First-principles data

Calculations on an O atom (bonded to 2 In and 2 Ga; 2.59 Å from the defect) at an O vacancy holding two H (charge 0; as two H on metals; the missing O was bonded to 3 In and 1 Zn; nearest metals Zn at 1.9 Å, In at 2.2 Å, In at 2.2 Å, In at 2.3 Å and Zn at 3.0 Å) in amorphous form of InGaZnO<sub>4</sub> with LAK on r2SCAN geometries (remark: such values missed their lab check; a learned potential made the glass; the sign means little, as η is near 1) yield a quadrupole coupling C_Q of ¹⁷O of 2.30 MHz.
With HSE06 on r2SCAN geometries, we obtain for an O atom (bonded to 1 In and 2 Zn; 3.70 Å from the defect) at an O vacancy holding one H (charge +1; as H on metal; the missing O was bonded to 3 In and 1 Zn; nearest metals In at 1.9 Å, In at 2.5 Å, Zn at 2.6 Å, In at 2.7 Å and In at 3.3 Å) in amorphous 2:1:1 indium-gallium-zinc oxide (remark: such values missed their lab check; a learned potential made the glass; includes a lasting rearrangement of the glass) a quadrupole coupling C_Q of ¹⁷O of 4.20 MHz.
With DD-r2SCAN, we obtain for Cl at the O position complexed with an O-site vacancy in α-aluminum(III) oxide (#167) (lowest-energy structure taken separately for each charge) (remark: not checked against measurements) a lowest principal value of the elastic dipole (positive if it expands the crystal) (charge +1, Fermi level at the valence band top) of 10.0 eV, a middle principal value of the elastic dipole (positive if it expands the crystal) (charge +1, Fermi level at the valence band top) of 15.2 eV and a highest principal value of the elastic dipole (positive if it expands the crystal) (charge +1, Fermi level at the valence band top) of 27.0 eV.
Calculations on gallium mononitride (#186) (wurtzite, (0001)[1-100] shear under constant 2 GPa hydrostatic tension, other stress components relaxed, stress and strain relative to the hydrostatic state) with r2SCAN yield a volume change (at 1.4% shear strain) of 0.0 %, a volume change (at 3.5% shear strain) of 0.0 %, a volume change (at 7% shear strain) of -0.1 %, a volume change (at 10.5% shear strain) of -0.2 %, a volume change (at 14% shear strain) of -0.4 % and a volume change (at 17.5% shear strain) of -0.7 %.
Calculations on the gas-phase reaction MoOF3 → MoOF2 + F with a collision-limit estimate on r2SCAN-D4//PBE0-D3(BJ) with Lindemann falloff (remark: not checked against measurements) yield a log10 of an upper bound on the rate constant in s⁻¹ (300 °C, in 100 Pa of N2) of -26.6.
Calculations on an O dangling bond (backed by one Al) near the interface of amorphous Al2O3 on monolayer WSe2 (1.0 Å into the amorphous Al2O3 from interface 2) with HSE06+D3(BJ) (remark: one site in one model; shallow levels aren't counted; a nearby site is lower; a lower state of another sort isn't counted; the defect moves or rebonds away from this site) yield a stable charge across the gap of monolayer WSe2 of -1 e.
Calculations on charge-compensated Y/Gd co-doped polar orthorhombic Hf<sub>0.5</sub>Zr<sub>0.5</sub>O<sub>2</sub> (Pca2_1) with Y on 3.12% and Gd on 3.12% of cation sites and vacancies on 1.56% of O sites (stress-free, single Hf<sub>15</sub>Zr<sub>15</sub>YGdO<sub>63</sub> special quasirandom structure, collective polarization reversal through the nonpolar tetragonal intermediate) with r2SCAN+rVV10 (remark: not checked against measurements) yield a switching barrier of 49.6 meV per formula unit, an energy of the reversed state relative to the start, with the dopants left in place of 19.6 meV per formula unit and a spontaneous polarization (half the charge switched along c) of 48.8 μC/cm².
Calculations on hydrogen interstitial (H_i) in a-In-Ga-Zn-O with In:Ga:Zn = 1:3:6 (q = +1, hydroxyl site: O coordinated by Zn (1.94 Å), Zn (2.01 Å), Zn (2.15 Å), next O 1.77 Å away from H) with r2SCAN (remark: a learned potential made the glass; this method's wavenumbers just missed their lab check) yield a harmonic O-H stretch wavenumber of 3162 cm-1, a O-H bond length of 0.994 Å and a Bader charge of H of 0.62 e.